DFT results

Q: What does DFT (r2SCAN) give for rock-salt IRb (under 4.5 GPa pressure)?
A: The directionally averaged hole effective mass (harmonic mean) is 0.850 m_e.

Q: What does DFT (LDA) give for lanthanum lutetium aluminum oxide (La2LuAlO6) in R-3 (remark: doubtful)?
A: The directionally averaged hole effective mass (harmonic mean) is 1.438 m_e.

Task: estimate the DFT-PBEsol result for Al2CGeZn in P3m1 (under 4 GPa pressure).
Answer: density of states within about 0.2 eV of the Fermi energy 0.376 states/eV per atom

Q: What does SCAN give for indium gallium aluminum phosphide (In3Ga2AlP6) in Cm (remark: doubtful: it includes the strain energy of another functional's geometry)?
A: The ΔE_f is -0.42 eV atom⁻¹.

Q: What does DFT-PBEsol give for ordered Ga0.75Al0.25N in Pm ([010]–[001] shear strain: +3%)?
A: The directionally averaged hole effective mass (harmonic mean) is 0.549 m_e, the ΔE vs. the undeformed cell is 3.485 meV per atom and the shearing stress (τ) is 3.340 GPa.

Q: What does DFT-PBE give for K2Sn2PSb in P3m1?
A: The lowest ω_opt(Γ) (< 0 if imaginary) is 35.57 cm-1.

Task: estimate the DFT-PBEsol result for a 2D sheet of BrNZr.
Answer: CBM effective mass 0.58 m_e

Task: estimate the DFT-PBE result for cobalt hafnium silicide (Co2HfSi2) in I4/mmm (biaxial ε_∥ = -3%, (001) plane).
Answer: a-axis lattice constant 3.624 angstrom, lattice constant c 9.858 angstrom, crystal density 9.044 g cm⁻³, ⟨d_NN⟩ 2.344 angstrom, smallest first-neighbour distance of hafnium 2.818 angstrom and maximum distance from Hf to its first-shell neighbors 3.059 angstrom

Q: What does DFT-PBEsol give for O5PTa in C2/c (using the VPO5 cell parameters)?
A: The CBM effective mass is 0.87 m_e.

Q: What does MACE-MPA-0 (machine-learned potential) give for ruthenium cobalt palladium silicide (RuCo2PdSi8) in Pmmm?
A: The B_0 is 163 GPa.

Q: What does DFT (LDA) give for As4Ga3AlN8 in P3m1 (on the lattice of In4Ga3AlN8)?
A: The density of states within about 0.4 eV of the Fermi energy is 0.195 states/eV per atom.

Q: What does MACE-MPA-0 (machine-learned potential) give for ordered Ta1.5Nb0.5TiC3 in C2?
A: The cell volume per atom is 10.9 A^3/atom.

Q: What does DFT-PBE give for lithium ruthenium nitride (LiRuN) in P6_3mc?
A: The ΔE_f is -0.12 eV atom⁻¹.

Q: What does DFT-PBE give for α-Sn in Fd-3m (uniaxially strained by +3% along [111])?
A: The density of states within about 0.2 eV of the Fermi energy is 0.076 states/eV per atom.

Q: What does revPBE give for a 2D sheet of ordered TiS1.5Se0.5 (-1% uniaxial strain along the shortest lattice vector)?
A: The valence band maximum below the vacuum level is 5.96 eV.

Q: What does revTPSS give for Sn3Ge4Te7 in C2/m (remark: doubtful: so small a gap may close between the k-points)?
A: The calculated band gap is 0.09 eV.